DFT results

Within mBEEF, VPd3 [Pm-3m] is found to have a density of states within about 0.4 eV of the Fermi energy of 1.083 states/eV per atom, a spin polarization ratio near the Fermi energy of 67.32 % and a maximum site-projected spin moment of 1.749 μB. Within WC, monoclinic Ba-Pt-Sn compound Ba3Pt7Sn2 [C2/m] is found to have a density of states within about 0.4 eV of the Fermi energy of 0.410 states/eV per atom. monoclinic WMo2ReSe8 (tungsten molybdenum rhenium selenide) [Pm] was studied in r²SCAN+D3(BJ), where its density of states within about 0.4 eV of the Fermi energy equals 0.449 states/eV per atom. Within DFT (LDA), neutral Va_Cu (next to 10 Cu) in triclinic Y-Cu-Zn compound YCu11Zn [P-1] (26-atom simulation cell) is found to have a density of states within about 0.4 eV of the Fermi energy of 0.371 states/eV per atom. Within DFT-PBEsol, Co substituting for Fe (next to 1 Al and 13 Fe) in Fe8Al [I4/mmm] (1 in 24) is found to have a density of states within about 0.4 eV of the Fermi energy of 0.978 states/eV per atom, a spin polarization ratio near the Fermi energy of 20.32 %, a total spin moment per cell of 47.41 μB and a maximum site-projected spin moment of 2.234 μB. Within DFT-PBEsol, hexagonal Fe-Ir-Ga compound FeIrGa [P-62m] is found to have a density of states within about 0.4 eV of the Fermi energy of 0.653 states/eV per atom, a spin polarization ratio near the Fermi energy of -27.44 % and a maximum site-projected spin moment of 2.757 μB. Within SG4, rhombohedral Hf2Zr2Ti3N7 (hafnium zirconium titanium nitride) [R3m] is found to have a density of states within about 0.4 eV of the Fermi energy of 0.356 states/eV per atom. Within DFT-HSE06, La substituting for Ca in CaY2HfAs4 [P2/m] (1 in 4) is found to have a density of states within about 0.4 eV of the Fermi energy of 0.111 states/eV per atom. Within HISS, Ti2V5W5 [P3m1] is found to have a density of states within about 0.4 eV of the Fermi energy of 0.837 states/eV per atom. Within DFT-HSE06, Mn_Al in D0c Pt3Al (1 in every 8 substituted) (remark: doubtful: the cell's symmetry or starting geometry may have kept it from a lower structure) is found to have a density of states within about 0.4 eV of the Fermi energy of 0.481 states/eV per atom and a spin polarization ratio near the Fermi energy of 2.83 %. Within DFT (LDA), hexagonal YbCuSb (ytterbium copper antimonide) [P6_3/mmc] (remark: doubtful) is found to have a density of states within about 0.4 eV of the Fermi energy of 0.105 states/eV per atom. Neutral Va_Bi (12-fold site) in tetragonal Ba2GeBi5 [I4mm] (32-atom simulation cell) was studied in DFT-HSE06, where its density of states within about 0.4 eV of the Fermi energy equals 0.414 states/eV per atom.